First-principles data

Q: What does a mean-field microkinetic model on r2SCAN+rVV10//rev-vdW-DF2 (worse than guessing on published processes) give for thermal Ru ALD on Ru(0001) using sequential pulses of Ru(acac)2(CO)₂, NH₃ and H₂ (doses: 10 Pa for 2 s then 100 Pa for 10 s then 100 Pa for 10 s, with 5 s purges, acac: acetylacetonate) (remark: this model missed its lab check; the model has no sink for the precursor's carbon, so any that stays limits growth; self-limited growth, with solid C favoured)?
A: The net Ru growth per cycle at 200 °C is 0.51 atoms/nm².